First-principles data

| Crystal | Space group | System | Functional | Remark | Result |
|---|---|---|---|---|---|
| TeS₂ | R-3m, #166 | under biaxial strain of -3% in the (0001) plane | DD-PBE0 | doubtful: the step to a band edge, which was taken from another method's bands, may not hold here | calculated bandgap energy 0.98 eV |
| PbMg3SeTe3 | P3m1 | - | DFT (LDA) | without LO-TO splitting | highest optical phonon frequency at Γ 299 cm^-1 |
| Al₃NAs₂ | I-4m2, #119 | 4 GPa | HSEsol | - | calculated bandgap energy 1.04 eV |
| NiAs-type SnCu | - | - | HSE03 | - | calculated bandgap energy 0.00 eV |